With ωB97X-D3(BJ), we obtain for gaseous GaCl2(hfac)⁺ (doublet, cation of: dichloro(hexafluoroacetylacetonato)gallium) a zero-point vibrational energy (ZPVE) of 1.892 eV. Calculations on gaseous La(NMe2)3⁻ (doublet, anion of: tris(dimethylamido)lanthanum) with ωB97X-D3(BJ) yield a zero-point vibrational energy (ZPVE) of 6.539 eV. Calculations on gaseous Hf(OMe)4(py)⁺ (doublet, cation of: tetramethoxo(pyridine)hafnium) with ωB97X-D3(BJ) yield a zero-point vibrational energy (ZPVE) of 6.976 eV. With ωB97X-D3(BJ), we obtain for gaseous AsMe2(tBu)⁺ (doublet, cation of: (tert-butyl)dimethylarsine) a zero-point vibrational energy (ZPVE) of 5.362 eV.